Compound & Symmetry & Method & Real part of the dielectric function at 633 nm & ε″(633 nm) \\
\hline
TiCuAuZn & F-43m & DFT-r2SCAN & 1.1 & 14 \\
Bi1 K1 Zn1 & P63/mmc & r2SCAN+rVV10 & 15 & 4.3 \\
Pt2Ga & Pmma & DFT-r2SCAN & -3.8 & 36 \\
Au1 Pd1 Pt1 Zn3 Zr3 & P-6 & DFT-r2SCAN & -1.9 & 30 \\